1. amorphous HfO₂ film on amorphous InGa₃Zn₂O₈, In atom (bonded to 6 O at 2.03 to 2.39 Å; 0.9 Å from the defect's centre; 2.3 Å into the amorphous InGa3Zn2O8 from the interface) at a Ga vacancy with added H (charge +1; spin moment 1 μB; 1.4 Å into the amorphous InGa3Zn2O8 from the interface) in a stack: HSE06 ΔSCF (remark: atoms' shifts narrowly missed their lab check; one small model of the interface; the mean of any spin-split line; includes a wider rearrangement of the stack; atoms move off their sites; the passivant doesn't stay bonded at the defect) core-level In 3d binding-energy shift (relative to the mean line inside the amorphous InGa3Zn2O8 without the defect) 0.15 eV
2. amorphous InGaZnO_x (In/Ga/Zn molar ratio 5/1/6), In atom (neighbours O at 2.12, 2.17, 2.20, 2.21 and 2.27 Å; H at 1.87 Å; nearest metal Zn at 2.92 Å; 1.87 Å from the defect) at interstitial H (charge -1; as H on metal; nearest metals In at 1.9 Å, In at 2.1 Å, Zn at 2.7 Å, Zn at 2.9 Å and In at 3.1 Å): r²SCAN ΔSCF (remark: not checked against measurements; a learned potential made the glass; usually not the lowest form at this charge; without the cell's charged background, about 0.2 eV higher per unit of positive charge) core-level In 3d binding-energy shift (relative to its element's mean in the defect-free film) -0.16 eV
3. amorphous InGaZnO_x (In/Ga/Zn molar ratio 2/1/1), In atom (with a share of the trapped electrons; neighbours O at 2.11, 2.16, 2.27 and 2.48 Å; nearest metal In at 2.82 Å; 3.01 Å from the defect) at an O vacancy (charge 0; the missing O was bonded to 2 In, 1 Ga and 1 Zn; nearest metals Ga at 2.2 Å, Zn at 2.2 Å, In at 2.3 Å, In at 2.6 Å and In at 3.0 Å): HSE06 ΔSCF on r²SCAN geometries (remark: not checked against measurements; a learned potential made the glass; includes a lasting rearrangement of the glass) core-level In 3d binding-energy shift (relative to its element's mean in the defect-free film) -0.56 eV
4. amorphous InGaZnO_x (In/Ga/Zn molar ratio 1/1/4), In atom (with a share of the trapped electrons; neighbours O at 2.11, 2.12 and 2.12 Å; nearest metal In at 2.80 Å; 1.77 Å from the defect) at an O vacancy with one H 3.6 Å away (charge -1; as H on metal; the missing O was bonded to 2 In and 2 Zn; the metals nearest to the vacant site are In at 1.8 Å, In at 2.1 Å, Zn at 2.3 Å, Zn at 2.4 Å and In at 3.5 Å): r²SCAN ΔSCF (remark: not checked against measurements; a learned potential made the glass; it may ionize in a larger cell; metals trap two of the electrons, and in HSE06 such forms are almost never as stable as charge +1; without the cell's charged background, about 0.2 eV higher per unit of positive charge) core-level In 3d binding-energy shift (relative to its element's mean in the defect-free film) -0.85 eV